Calculated properties

Task: estimate the LC-ωPBE-D3(BJ)/SMD//B3LYP-D4 result for the aqueous cleavage of the Ge-Cl bond of Ge(OH)3-Cl by H2O2 (keeping its O-O bond) (3 further explicit waters, etchant at 1 mol/L, associative path) (remark: this method missed its lab check; the change with temperature is unreliable).
Answer: base-10 logarithm of the per-bond Eyring rate in s⁻¹ at 80 °C and an etchant concentration of 1 mol L⁻¹ 2.7

Q: What does ωB97M-V//PBE0-D3(BJ) give for the gas-phase reaction Al(CH3)ClF → AlF + CH3Cl (remark: this method missed its lab check on main-group barriers; the program warned about an electronic state; a bond opens before this saddle, over an unknown barrier)?
A: The activation enthalpy ΔH‡ at 298 K, one step is 434.3 kJ/mol.